DFT results

## BaSnS3 (Pm-3m), at 12 GPa
GGA-PBEsol results
average DOS within approximately ±0.2 eV of the Fermi level: 0.326 states/eV per atom
polycrystalline shear modulus in the Voigt-Reuss-Hill approximation: 48.89 GPa
Young's modulus (Voigt–Reuss–Hill average): 128.3 GPa
C11: 225.8 GPa
C12: 58.21 GPa
C44: 33.55 GPa

## CoAgCu3 (R3m), -2% biaxial strain in the (0001) plane
MACE-MPA-0 (machine-learned potential) results
mean atomic volume: 13 Å3/atom

## Cs2InCrBr6 (cesium indium chromium bromide) (Fm-3m, no. 225)
HSE results
remark: not the ground state
formation enthalpy: -1.4 eV per atom

## CrNiF6 (chromium nickel fluoride) (R-3, no. 148)
GAM results
highest spin moment of any atom: 2.332 Bohr magnetons

## CuCo2Al3 intermetallic (I4/mmm, no. 139)
GGA-PBEsol results
average DOS within approximately ±0.4 eV of the Fermi level: 0.506 states/eV per atom
polycrystalline shear modulus in the Voigt-Reuss-Hill approximation: 87.56 GPa
Young's modulus (Voigt–Reuss–Hill average): 224.5 GPa
C11: 318.6 GPa
C12: 63.12 GPa
C13: 137.3 GPa

## TaIr2Co intermetallic (Amm2, no. 38), lattice fixed to that of MoIr2Co
GGA-PBEsol results
bulk modulus B: 378 GPa

## ordered Mg0.4Cd0.4Zn0.2Te (Cm, no. 8)
LDA results
CBM effective mass: 0.11 mₑ

## CeBr3 (cerium bromide) (P63/m, no. 176)
MS0 results
remark: doubtful
orientationally averaged effective hole mass (harmonic average): 9.304 mₑ

## Ag2SSe3SiZn (Cm, no. 8), (001) plane strained biaxially by -2.4%
r²SCAN results
mean atomic volume: 23 Å3/atom

## C12H16Cl2AuN4O8 (P-1)
rVV10 results
remark: without LO-TO splitting
maximum zone-center phonon frequency (no LO-TO splitting): 3349 cm^-1

## Ta5In3 intermetallic (Cmmm, no. 65)
PET-OMAD-S (machine-learned potential) results
bulk modulus B: 159 GPa

## Pt3Ag2Cu2 intermetallic (I4mm, no. 107)
r²SCAN results
average DOS within approximately ±0.2 eV of the Fermi level: 0.581 states/eV per atom

## KSmS2 (R-3m)
GGA-PBEsol results
average DOS within approximately ±0.2 eV of the Fermi level: 2.165 states/eV per atom
average Fermi velocity: 0.509 10⁵ m/s
DOS spin polarization near E_F: 100 %
highest spin moment of any atom: 5.153 Bohr magnetons

## C12H10Br2ZnN2O4 (P-1, no. 2), lattice fixed to that of C12H10Cl2ZnN2O4
DD-RSH-CAM results
calculated lowest direct bandgap: 5.204 eV

## InGaAl4Se6 (indium gallium aluminum selenide) (Cm, no. 8), strained +2.25% in shear between [010] and [001]
HSE06+D3 results
calculated energy gap: 2.4 eV

## ordered Zr0.5Ti0.5SeTe (P3m1, no. 156)
r2SCAN+rVV10 results
average DOS within approximately ±0.2 eV of the Fermi level: 0.275 states/eV per atom